Simulation summary

compound	symmetry	case	functional	remark	result
amorphous In-Ga oxide (In:Ga = 3:1)	-	Ga atom (with a share of the trapped electrons; neighbours O at 1.88, 1.90 and 1.95 Å; nearest metal In at 2.61 Å; 2.33 Å from the defect) at interstitial H (charge -1; as a hydroxyl; nearest metals Ga at 2.3 Å, In at 2.4 Å, Ga at 2.6 Å, In at 2.6 Å and In at 3.4 Å)	HSE06 on r2SCAN geometries	such values missed their lab check; a learned potential made the glass; it may ionize in a larger cell; metals trap two of the electrons, and in HSE06 such forms are almost never as stable as charge +1; the sign means little, as η is near 1	⁷¹Ga quadrupolar coupling constant C_Q 17.4 MHz; electric field gradient asymmetry parameter 0.91
ruthenium metal (Ru)	P63/mmc, hexagonal	ordered alloy formed by replacing 1 out of every 16 Ru atoms with Y, neutral Ru15Y cell of symmetry P-6m2, in tension along [0001], other stresses relaxed	r²SCAN	run without spin, though a magnetic state lies lower at the highest stress	E_strain at tensile strain ε = 1% 1.9 meV atom⁻¹; E_strain at tensile strain ε = 2.5% 11.2 meV atom⁻¹; E_strain at tensile strain ε = 5% 42.2 meV atom⁻¹; E_strain at tensile strain ε = 7.5% 87.9 meV atom⁻¹; E_strain at tensile strain ε = 10% 142.2 meV atom⁻¹; E_strain at tensile strain ε = 12.5% 199.6 meV atom⁻¹
wurtzite AlN	P63mc	Y on Al's site next to Zr on Al's site, charge 0, spin 1/2, about Cs symmetry, nucleus: N with 2 Al at 1.82 Å, 1 Zr at 2.14 Å and 1 Y at 2.17 Å, 2.14 Å from the atom with the most spin	DD-PBE0 on HSE06 geometries	-	¹⁴N isotropic hyperfine coupling constant -2.35 MHz; nitrogen-14 anisotropic hyperfine parameter (A∥ − a)/2 2.29 MHz; ¹⁴N nuclear quadrupole coupling constant -1.22 MHz; spin density integrated over the atom's Voronoi cell 0.070 electrons
bare CoSi2(111), ending in a Si-Co-Si trilayer	-	ordered monolayer of the thiol C6H6S (R-SH → RS* + ½ H2, R = phenyl)	BEEF-vdW on rev-vdW-DF2 geometries	not checked against measurements; a small difference, which magnifies errors	incremental reaction energy per added molecule (3.28 → 4.10 nm⁻², negative if exothermic) -0.5 eV
gaseous MnCp(CO)(PF3)⁺	-	quartet, cation of: carbonyl(cyclopentadienyl)(trifluorophosphine)manganese	PBE0-D3(BJ)//ωB97X-D3(BJ)	a ground state's spin is unsure	sextet energy relative to the quartet (without ZPE) 0.17 eV
gaseous Co(cyclo[C(CH2CH2)CHCHCHCH])(EtCp)	-	-	ωB97X-D3(BJ)	a species has a lower, rearranged form	dipole moment 0.53 D
titanium (Ti)	P63/mmc, hexagonal	isolated 1.27 nm thick (10-10) slab, 10 atomic layers, both faces Ti-terminated and cut 0.85 Å above the next layer	RPBE on rescaled r2SCAN geometries	not checked against measurements	formation energy per atom relative to the parent bulk crystal at 0 K 0.325 eV/atom; excess energy normalized by the nominal surface area at 0 K 1.87 J m-2
β-Si3N4(0001) with 6.0 NH2/nm² and 6.0 NH/nm²	-	band of the bend of NH bonded to Ru and Si (the lower in wavenumber of 2 such; one mode per cell) at the reacting site after the step N-H* + RuCp2 → N-Ru(C5H5)* + CpH, 1.5 nm² cell	GGA-PBEsol	such values missed their lab check in r2SCAN+rVV10; the product may have lower forms; less sure, as it couples to atoms that were held	harmonic wavenumber 701 cm⁻¹
Ti at the Σ9 (221)[1-10] symmetric tilt grain boundary in fcc Ir	-	substituting for Ir, 2.25 solute atoms per nm²	r²SCAN	-	shortest titanium-iridium distance 2.62 angstrom; Bader-analysis charge state of the titanium solute (negative = electrons gained) 1.64 e; dilation normal to the GB plane relative to the clean GB 0.00 angstrom
monoclinic zirconium oxide	-	(V_O + Nb_Zr) complex, charge 0, spin 1/2, on the O site with 4 Zr at a mean 2.21 Å, about C1 symmetry, nucleus: Zr with 6 O at 2.03 to 2.31 Å, 3.35 Å from the atom with the most spin	r2SCAN on HSE06 geometries	not checked against measurements	⁹¹Zr quadrupole coupling constant CQ -28.3 MHz
clean rutile TiO2(110) slab	-	ordered monolayer of the sulfonic acid C4H10O3S (R-SO3H → RSO3* + H*, R = butyl, H* on a surface anion), 2.61 molecules per nm², 1 per cell	rev-vdW-DF2	this kind of calculation missed its lab check; sensitive to the slab's thickness; such tilts were far too large	tail tilt angle θ from the surface normal 88 °
O interstitial near the o-Hf0.5Zr0.5O2(100)/a-SiO2 interface	-	5.6 Å into the orthorhombic Hf0.5Zr0.5O2 from interface 2, bonded to 2 Hf + 1 O at charge 0, bonded to 2 Hf + 1 Zr at charge -2	r²SCAN	one site in one model; the same calculation in HSE06 missed its lab check	CTL (0/-2) relative to the o-Hf0.5Zr0.5O2 VBM 1.49 eV
zincblende aluminium arsenide	-	(V_Al + Si_Al) complex, in its lowest form at each charge	DD-r2SCAN	not checked against measurements	minimum eigenvalue of the elastic dipole tensor P(q = -1), electron chemical potential at the VBM (positive for a defect that expands the host) -10.8 eV; middle eigenvalue of the elastic dipole tensor, charge state -1, EF at the valence band maximum (positive for lattice expansion) -5.2 eV; highest elastic dipole principal value for the defect with charge -1, Fermi level at the top of the valence band (expansion positive) -3.9 eV
adsorbed H atom on the Si-terminated NbSi2(10-12) surface precovered with 7.8 CH3O/nm²	-	1.53 nm² cell	optB88-vdW//rev-vdW-DF2	the same calculation in rev-vdW-DF2 missed its lab check on clean surfaces; the surface itself rearranges	E_f [reference species: H2(g)] -0.11 eV; adsorption energy relative to that on the clean surface (positive = destabilized) 0.31 eV
elementary step SiH3CH3(ads) → SiH2CH3(ads) + H(ads) on NiSi(111) terminated by both Ni and Si, at a 1-dimethylamino-2-propoxide precoverage of 1.9 nm⁻²	-	1.54 nm² cell, dmap: 1-dimethylamino-2-propoxide	r2SCAN+rVV10//rev-vdW-DF2	the same calculation in rev-vdW-DF2 missed its lab check on clean surfaces' barriers; the layer rearranges into a lower form than its reference; the layer has a lower arrangement that the search missed; the saddle has no imaginary mode on a rigid slab; the barrier may be too low, as DFT didn't follow the whole path; the top lies below the separated reactants or products	transition-state energy relative to the separately adsorbed products 1.32 eV
gas-phase abstraction Ni(Me-amd)2 + H → Ni(CH3NC(CH2)NCH3)(Me-amd) + H2	-	Me-amd: N,N'-dimethylacetamidinate	transition-state theory with Eckart tunneling on ωB97M-V//ωB97X-D3(BJ)	not checked against measurements	base-10 logarithm of the limiting high-pressure rate constant k∞ in cm³ molecule⁻¹ s⁻¹ at 100 °C -15.1; base-10 logarithm of the limiting high-pressure rate constant k∞ in cm³ molecule⁻¹ s⁻¹ at 200 °C -14.2; base-10 logarithm of the limiting high-pressure rate constant k∞ in cm³ molecule⁻¹ s⁻¹ at 300 °C -13.6; base-10 logarithm of the limiting high-pressure rate constant k∞ in cm³ molecule⁻¹ s⁻¹ at 400 °C -13.1